Computed values

Formula	Symmetry	System	expt.	Theory	Remark	Result
CoPd2AuIn2	P-4m2	-	-	HSE06	-	net magnetic moment μ 0.3 μB/atom
GaW2C	R-3m, rhombohedral	-	-	r2SCAN	-	heat of formation 0.2 eV per atom
Bi3Au4Sb	I4/mmm, tetragonal	-	-	PET-OMat-S (machine-learned potential)	-	atomic volume 26 Å³/atom
GeF4 (tetrafluorogermane)	C2/c, monoclinic	-	GeF4 (I-43m): density = 3.148 g/cm³ (solid)	r2SCAN+D3(BJ)	-	unit-cell parameter a 8.939 Å; length of lattice vector b 4.270 Å; unit-cell edge length c 8.193 Å; ρ_calc 3.542 g/cc; avg. NN distance rNN 1.691 Å; cell angle beta (conventional cell) 117.0 degrees
PdBaS2O	Cmcm, orthorhombic	-	-	PBEsol	without LO-TO splitting	highest-frequency Γ mode without LO–TO splitting 522 cm^-1
MgPbSrH6	P3m1, trigonal	-	-	PBEsol	-	median ħω of optical transitions 4.008 eV
Ce2GeCl2	P-3m1, trigonal	under an applied pressure of 4 GPa	-	MS1	-	calculated band gap Eg 0.0 eV
Cs2RuCl5Br	I4mm	-0.75% uniaxial strain along [100]	-	PET-OMat-S (machine-learned potential)	-	atomic volume 33 Å³/atom